## cubic Cs2TlBiBr6 (space group No. 225), -2.25% (001) biaxial strain, out-of-plane dimension fixed
PBE results
nearest-neighbor distance averaged over all atoms: 3.141 angstrom
shortest Bi–neighbor distance in the first coordination shell: 2.844 angstrom
maximum first-shell bond length around bismuth: 2.878 angstrom

## NaAg4Br5 (space group C2/m), +2.4% biaxial strain in the (001) plane
WC results
remark: doubtful: it relaxed to a cell whose proportions differ from the given one's by over 8%
electron effective mass: 0.20 m_0

## rhombohedral LaYGeI2 (space group No. 160), +3% (0001) biaxial strain, out-of-plane dimension fixed
PBE+D3(BJ) results
calculated electronic band gap: 0.44 eV

## TiRuIrAl (space group P4mm), +3% uniaxial strain along [001]
PET-MAD-S 1.6 (machine-learned potential) results
remark: without LO-TO splitting
maximum zone-center phonon frequency (no LO-TO splitting): 399 cm⁻¹